Calculated properties

Crystal; Space group; System; Theory; Remark; Result
YPdTl; P31m; neutral Pd-on-Tl antisite, 27-atom cell, from the pure elements; r2SCAN+SOC; doubtful: it includes the strain energy of another functional's geometry; formation energy 0.00 eV
Ta3NbW4; Pmmm, no. 47; Sc_Nb, site fraction 1/4; r2SCAN+rVV10; -; density of states N(E) averaged over approximately E_F ± 0.4 eV 0.786 states/eV per atom
K3TiNb2O9; P-3m1, no. 164; Vac_K^{0} (site 2 of 2), 30-atom supercell, elemental reference states; MS1; doubtful: it includes the strain energy of another functional's geometry; formation energy 4.52 eV
BaMgTe2O7; Ama2, no. 40; La_Ba, site fraction 1/4; DFT-r2SCAN; doubtful: a missing or small moment may come from starting with too little spin, or none; substitutional energy -0.58 eV
La2Pt4AlGe3; P-4m2; neutral Pt-on-Ge antisite (4-fold site), 30-atom cell, from the pure elements; DFT-r2SCAN; -; formation energy 0.84 eV
Y6GaSn2; P-62m, no. 189; -; DFT-r2SCAN; -; density of states N(E) averaged over approximately E_F ± 0.2 eV 1.352 states/eV per atom
CaBiO2Cl(010) slab; P21/m, no. 11; slab thickness = 6.1 Å; DFT-HSE06; -; electron affinity (EA) 1.72 eV
Zr2TiGa2; C2/m; Ta substituting for Ti, 1 in 7; DFT-HSE06; -; density of states N(E) averaged over approximately E_F ± 0.4 eV 0.639 states/eV per atom
MgTaRh2(100) slab; I4/mmm, no. 139; slab thickness = 6.3 Å; PET-OMAD-S (machine-learned potential); -; E_surf 1.88 J m⁻²
chalcopyrite copper aluminum diselenide; -; Mn_Al, site fraction 1/8; DFT-r2SCAN; -; "lattice parameter along the a axis 5.588 Å; lattice parameter c 11.13 Å; average nearest-neighbor distance at the 4-coordinate dopant site 2.483 Å; change in average atomic volume 0.543 %"
CsTlCl2; R3m, no. 160; Cd_Tl, x_Cd = 25%; DFT (LDA); -; "total magnetic moment per cell 1 Bohr magnetons; max. atomic spin moment m_s 0.229 Bohr magnetons"
RhPCl2; -; As_P in a sheet, site fraction 1/9; DFT-r2SCAN; doubtful; VBM depth below vacuum 7.32 eV